Calculated properties

- melt-quenched amorphous GaGeTeS (atomic ratio Ga:Ge:Te:S = 13:24:25.2:37.8): a learned potential mass density (ρ) 4.128 g/cm^3, number of atoms per unit volume 35.124 atoms/nm³, mean coordination number ⟨r⟩ 2.863
- melt-quenched amorphous Si36.5Mg6.4O12N45: r²SCAN+rVV10 (remark: a learned potential made the glass) mass density (ρ) 2.927 g/cm^3, Young modulus 207.932 GPa, ⟨CN_cation⟩ 4.124, average nearest-neighbor bond length 1.793 angstrom, E_form -1.458 eV atom⁻¹
- melt-quenched amorphous Zr17.7Ti15.7O66.7: r²SCAN+rVV10 (remark: a learned potential made the glass) mass density (ρ) 4.73 g/cm^3
- melt-quenched amorphous Pb–O–Si (19.7 at.% Pb, 60.1 at.% O and 20.2 at.% Si): r²SCAN+rVV10 (remark: a learned potential made the glass) mass density (ρ) 5.79 g/cm^3
- amorphous Fe53Co31B16: r2SCAN (remark: a learned potential made the glass) mass density (ρ) 7.775 g/cm^3, mean coordination 12.335, average nearest-neighbor bond length 2.475 angstrom, E_form 0.024 eV atom⁻¹
- amorphous Hf87Y13 oxide: r²SCAN+rVV10 (remark: a learned potential made the glass) mass density (ρ) 9.056 g/cm^3, Young modulus 157.833 GPa, ⟨CN_cation⟩ 6.527, average nearest-neighbor bond length 2.136 angstrom, E_form -3.758 eV atom⁻¹
- melt-quenched amorphous Hf29.5Sr9.8O44.3N16.4: r²SCAN+rVV10 (remark: a learned potential made the glass) mass density (ρ) 8.198 g/cm^3, Young modulus 109.865 GPa, ⟨CN_cation⟩ 5.961, average nearest-neighbor bond length 2.246 angstrom, E_form -3.062 eV atom⁻¹
- melt-quenched amorphous Hf19.4Zr6.9La6.6Y1.7O65.3: r²SCAN+rVV10 (remark: a learned potential made the glass) mass density (ρ) 7.84 g/cm^3